Crystal; Case; Method; Remark; Result
non-crystalline InGaZnO4; "O atom (bonded to 1 In, 1 Ga and 2 Zn; 3.50 Å from the defect) at an O vacancy (charge +2; the missing O was bonded to 2 In, 1 Ga and 1 Zn; nearest metals Ga at 2.1 Å, In at 2.4 Å, Zn at 2.6 Å, In at 2.8 Å and Zn at 3.2 Å)"; HSE06 on r²SCAN geometries; "such values missed their lab check; a learned potential made the glass; includes a lasting rearrangement of the glass"; ¹⁷O quadrupolar coupling constant C_Q 3.16 MHz
amorphous In-Ga-Zn oxide (In:Ga:Zn = 4:1:1); "O atom (bonded to 3 In and 1 Zn; 3.62 Å from the defect) at an O vacancy holding two H (charge +2; as one H on metal and a hydroxyl; the missing O was bonded to 3 In and 1 Zn; nearest metals Zn at 1.9 Å, In at 2.1 Å, In at 2.2 Å, In at 2.4 Å and In at 3.6 Å)"; r2SCAN meta-GGA; "such values missed their lab check; a learned potential made the glass"; "¹⁷O quadrupolar coupling constant C_Q -2.67 MHz; EFG asymmetry parameter η 0.76"
a-InGaO (In:Ga = 3:1); "O atom (bonded to 2 In and 2 Ga; 3.93 Å from the defect) at interstitial H (charge -1; as a hydroxyl; nearest metals In at 2.5 Å, In at 2.7 Å, In at 2.7 Å, In at 2.7 Å and In at 2.8 Å)"; LAK on r²SCAN geometries; "such values missed their lab check; a learned potential made the glass; it may ionize in a larger cell; metals trap two of the electrons, and in HSE06 such forms are almost never as stable as charge +1"; ¹⁷O quadrupolar coupling constant C_Q 2.59 MHz
amorphous indium gallium zinc oxide with an atomic ratio of In:Ga:Zn = 1:1:2; "O atom (bonded to 1 In, 1 Ga and 2 Zn; 2.70 Å from the defect) at interstitial H (charge +1; as a hydroxyl; nearest metals Zn at 2.2 Å, Zn at 2.4 Å, Zn at 2.5 Å, Ga at 2.5 Å and In at 2.7 Å)"; r2SCAN meta-GGA; "such values missed their lab check; a learned potential made the glass"; "¹⁷O quadrupolar coupling constant C_Q 3.28 MHz; EFG asymmetry parameter η 0.51"
amorphous indium gallium zinc oxide with an atomic ratio of In:Ga:Zn = 2:1:2; "O atom (bonded to 2 In, 1 Ga and 1 Zn; 3.19 Å from the defect) at an O vacancy holding two H (charge 0; as two H on metals; the missing O was bonded to 2 In and 2 Zn; nearest metals In at 2.2 Å, In at 2.2 Å, Zn at 2.6 Å, Zn at 3.1 Å and In at 3.7 Å)"; LAK on r²SCAN geometries; "such values missed their lab check; a learned potential made the glass"; ¹⁷O quadrupolar coupling constant C_Q -1.75 MHz
amorphous indium gallium zinc oxide with an atomic ratio of In:Ga:Zn = 2:1:1; "O atom (bonded to 2 In and 1 Ga; 3.85 Å from the defect) at an O vacancy (charge 0; the missing O was bonded to 1 Ga and 2 Zn; nearest metals Ga at 1.6 Å, Zn at 1.6 Å, Zn at 2.8 Å, Zn at 3.0 Å and Zn at 3.3 Å)"; LAK on r²SCAN geometries; "such values missed their lab check; a learned potential made the glass"; ¹⁷O quadrupolar coupling constant C_Q 4.66 MHz
amorphous indium gallium zinc oxide with an atomic ratio of In:Ga:Zn = 3:1:2; O atom (bonded to 3 In and 1 Zn at 1.98 to 2.23 Å), defect-free, melt-quenched sample 1; r²SCAN with semicore states; "such values missed their lab check; a learned potential made the glass"; ¹⁷O quadrupolar coupling constant C_Q 2.21 MHz
non-crystalline Ga2O3; "O atom (bonded to 3 Ga; 3.07 Å from the defect) at an O vacancy holding one H (charge -1; as H on metal; the missing O was bonded to 4 Ga; nearest metals Ga at 1.9 Å, Ga at 2.1 Å, Ga at 2.2 Å, Ga at 2.3 Å and Ga at 3.2 Å)"; HSE06 on r²SCAN geometries; "such values missed their lab check; a learned potential made the glass; metals trap two of the electrons, and in HSE06 such forms are almost never as stable as charge +1"; ¹⁷O quadrupolar coupling constant C_Q 4.70 MHz
a-InZnO (In:Zn = 1:3); "O atom (bonded to 1 In and 3 Zn; 3.59 Å from the defect) at interstitial H (charge -1; as H on metal; nearest metals Zn at 1.7 Å, Zn at 1.7 Å, Zn at 2.6 Å, In at 3.0 Å and Zn at 3.1 Å)"; LAK on r²SCAN geometries; "such values missed their lab check; a learned potential made the glass; usually not the lowest form at this charge; includes a lasting rearrangement of the glass"; ¹⁷O quadrupolar coupling constant C_Q -2.87 MHz
non-crystalline In2O3; O atom (bonded to 4 In at 2.12 to 2.30 Å), defect-free, melt-quenched sample 3; r2SCAN meta-GGA; "such values missed their lab check; a learned potential made the glass"; "¹⁷O quadrupolar coupling constant C_Q -1.76 MHz; EFG asymmetry parameter η 0.89"
a-InZnO (In:Zn = 1:1); O atom (bonded to 4 Zn at 1.93 to 2.04 Å), defect-free, melt-quenched sample 3; LAK on r²SCAN geometries; "such values missed their lab check; a learned potential made the glass"; ¹⁷O quadrupolar coupling constant C_Q 2.35 MHz
amorphous indium gallium zinc oxide with an atomic ratio of In:Ga:Zn = 1:3:2; "O atom (bonded to 2 Ga and 1 Zn; 2.84 Å from the defect) at interstitial H (charge +1; as a hydroxyl; nearest metals Zn at 2.2 Å, Zn at 2.4 Å, Ga at 2.4 Å, Zn at 2.5 Å and Zn at 2.5 Å)"; LAK on r²SCAN geometries; "such values missed their lab check; a learned potential made the glass"; ¹⁷O quadrupolar coupling constant C_Q 4.18 MHz
amorphous indium gallium zinc oxide with an atomic ratio of In:Ga:Zn = 1:4:1; "O atom (bonded to 3 Ga; 3.63 Å from the defect) at interstitial H (charge -1; as a hydroxyl; nearest metals Ga at 2.4 Å, Ga at 2.5 Å, In at 2.6 Å, Ga at 2.7 Å and In at 2.9 Å)"; HSE06 on r²SCAN geometries; "such values missed their lab check; a learned potential made the glass; metals trap two of the electrons, and in HSE06 such forms are almost never as stable as charge +1; includes a lasting rearrangement of the glass"; ¹⁷O quadrupolar coupling constant C_Q 5.18 MHz
amorphous indium gallium zinc oxide with an atomic ratio of In:Ga:Zn = 10:1:1; O atom (bonded to 3 In and 1 Ga at 1.89 to 2.33 Å), defect-free, melt-quenched sample 3; LAK on r²SCAN geometries; "such values missed their lab check; a learned potential made the glass"; ¹⁷O quadrupolar coupling constant C_Q 3.71 MHz